DFT results

Crystal & Space group & System & Functional & Remark & Density of states within about 0.2 eV of the Fermi energy [states/eV per atom] \\
\hline
La$_{2}$PdCuO$_{6}$ & - & slab model of the (11$\bar{2}$0) surface, about 8 Å thick, with selenium in place of the outermost oxygen & r²SCAN & doubtful: a missing or small moment may come from starting with too little spin, or none & 0.342 \\
IrPtNi$_{3}$Al$_{5}$ (110) surface & P4mm & 8.2 Å thick & r²SCAN & - & 0.436 \\